DFT results

We ran r²SCAN on an Au atom occupying an Y lattice site (AuY) in Al$_{3}$N$_{4}$Y (Cm, #8) (chemically ordered alloy) and found that its distance from the Au atom to its nearest neighbour, N (charge +2) is 2.02 Å, its displacement of the Au atom from the lattice site (charge +2) is 0.89 Å, its distance from the Au atom to its nearest neighbour, N (charge 0) is 2.12 Å, its displacement of the Au atom from the lattice site (charge 0) is 0.16 Å, its distance from the Au atom to its nearest neighbour, N (charge -2) is 2.09 Å and its displacement of the Au atom from the lattice site (charge -2) is 0.55 Å.

We ran harmonic transition-state theory on r2SCAN+rVV10//rev-vdW-DF2 on the elementary step cyclo[CHCHCHCHCHCHCHCH]* → cyclo[CCHCHCHCHCHCHCH]* + H* on η2-phase CuAl(001) with mixed Al/Cu termination (lattice setting b < c < a) (remark: the same calculation in rev-vdW-DF2 missed its lab check on barriers; a much lower path may exist) and found that its log10 of the forward rate constant in s⁻¹ (200 °C) is -6.0, its log10 of the forward rate constant in s⁻¹ (300 °C) is -2.6, its log10 of the forward rate constant in s⁻¹ (400 °C) is -0.2, its log10 of the backward rate constant in s⁻¹ (300 °C, per site at unit coverages) is 4.1 and its log10 of the reaction probability per collision from the gas (300 °C) is 0.0.